DFT results

GW (G₀W₀@HSE06) run on Sr₄SSe₃ (P4/mmm, tetragonal) finished: calculated band gap = 4.1 eV
r2SCAN+rVV10 run on MnNi₂Ga (P4/mmm, tetragonal) finished: calculated band gap = 0.0 eV; vs lab value: MnNi2Ga (phase not stated): band gap = 0 eV (metallic, no gap)
HSE12s run on MgZn₂Se₂Te (P3m1, trigonal) finished: calculated band gap = 1.5 eV
HSE run on In₂GaP₂As (P3m1, trigonal) finished: calculated band gap = 0.8 eV
HSE run on MgHfRuCu (F-43m, cubic) finished: calculated band gap = 0.0 eV
TM run on VAg (P4/nmm, tetragonal), keeping the TiAg lattice (remark: doubtful: the cell isn't fully relaxed) finished: calculated band gap = 0.0 eV
HSE06+D3 run on ScSCl (Pmmn, orthorhombic) finished: calculated band gap = 3.2 eV
HISS run on Ir₅Tl (Cmmm, orthorhombic) finished: calculated band gap = 0.0 eV